Simulation summary

According to DFT (PBEsol), the (11-20) facet of PbZnS2 (R3m) (film 3.9 angstroms in thickness) has a computed Eg of 1.9 eV.
At the DFT (LDA) level, the (11-20) facet of ordered In0.5Ga0.5As0.5Sb0.5 (R3m) (film 4.4 angstroms in thickness) shows a computed Eg of 1.3 eV.